Ni1 Si2 Sr1 (R-3m)
functional: DFT (r2SCAN)
average volume per atom: 18.9 Å³/atom